According to r2SCAN, Ba2Mg3ZnSn4 (P-4m2) has an absorption of a small sphere in water (400 to 700 nm) of 11 μm²/μm³ and an absorption of a small sphere in water (700 to 1350 nm) of 7.3 μm²/μm³. At the r²SCAN+rVV10 level, Ca3N (P63/mcm) shows an absorption of a small sphere in water (400 to 700 nm) of 37 μm²/μm³ and an absorption of a small sphere in water (700 to 1350 nm) of 25 μm²/μm³. At the r2SCAN level, La3Cu2Ga (Cmmm) shows an absorption of a small sphere in water (400 to 700 nm) of 20 μm²/μm³ and an absorption of a small sphere in water (700 to 1350 nm) of 5.6 μm²/μm³. At the r2SCAN level, VWCr2 (Fm-3m) shows an absorption of a small sphere in water (400 to 700 nm) of 7.6 μm²/μm³ and an absorption of a small sphere in water (700 to 1350 nm) of 4.5 μm²/μm³. At the r2SCAN level, BaCaGe2 (Pnma) shows an absorption of a small sphere in water (400 to 700 nm) of 10 μm²/μm³ and an absorption of a small sphere in water (700 to 1350 nm) of 4.5 μm²/μm³. At the r2SCAN level, HoRhIn (P-62m) shows an absorption of a small sphere in water (400 to 700 nm) of 17 μm²/μm³ and an absorption of a small sphere in water (700 to 1350 nm) of 6.2 μm²/μm³. According to r2SCAN, SrZn2Al3 (P6/mmm) has an absorption of a small sphere in water (400 to 700 nm) of 11 μm²/μm³ and an absorption of a small sphere in water (700 to 1350 nm) of 4.5 μm²/μm³. At the r2SCAN level, ordered Ta0.5Nb0.5W7 (Cmmm) shows an absorption of a small sphere in water (400 to 700 nm) of 11 μm²/μm³ and an absorption of a small sphere in water (700 to 1350 nm) of 4.5 μm²/μm³. At the r2SCAN level, Pd4AuHgAs (P4/mmm) shows an absorption of a small sphere in water (400 to 700 nm) of 18 μm²/μm³ and an absorption of a small sphere in water (700 to 1350 nm) of 4.8 μm²/μm³. At the r2SCAN level, La2NiN (Cmcm) shows an absorption of a small sphere in water (400 to 700 nm) of 20 μm²/μm³ and an absorption of a small sphere in water (700 to 1350 nm) of 7.3 μm²/μm³. According to r²SCAN+rVV10, Zr2TaSe6 (C2/m) has an absorption of a small sphere in water (400 to 700 nm) of 19 μm²/μm³ and an absorption of a small sphere in water (700 to 1350 nm) of 3.2 μm²/μm³. According to r2SCAN, MgAg2In (Fm-3m) has an absorption of a small sphere in water (400 to 700 nm) of 9.1 μm²/μm³ and an absorption of a small sphere in water (700 to 1350 nm) of 6.3 μm²/μm³.